Simulation summary

- otherwise bare Si(001)-2×1, band of the Ge-Cl stretch of Cl bonded to Ge (one mode per cell) at the reacting site before the step H* + Cl* → HCl(g) (at neighbouring atoms of two dimers in one row (Si-H and Ge-Cl)), A_cell = 2.4 nm²: GGA-PBEsol (remark: not checked against measurements) infrared intensity per cell for polarization perpendicular to the surface 18 km/mol
- amorphous SiO₂ surface with 4.1 OH groups per nm², band of the O-H stretch of hydrogen-bonded OH bonded to Si (the 3rd highest in wavenumber of 3 such; one mode per cell) at the reacting site after the step O-H* + SiMe3(NMe2) → O-SiMe2(NMe2)* + CH4, A_cell = 1.5 nm²: r2SCAN+rVV10 (remark: not checked against measurements; one small patch, and a learned potential made the glass; noisy force constants; the product may have lower forms) infrared intensity per cell for polarization perpendicular to the surface 280 km/mol
- β-Si3N4(0001) with 6.0 NH2 and 6.0 NH per nm², band of the bend of CH bonded to two C and Hf (mixed with the C-C stretch of CH bonded to two C and Hf; the 3rd highest in wavenumber of 5 such; 6 modes per cell) at the reacting site after the step N-H* + Hf(MeCp)2Me(OMe) → N-Hf(MeCp)2(OMe)* + CH4, 1.5 nm² cell: GGA-PBEsol (remark: not checked against measurements; the product may have lower forms) infrared intensity per cell for polarization perpendicular to the surface 57 km/mol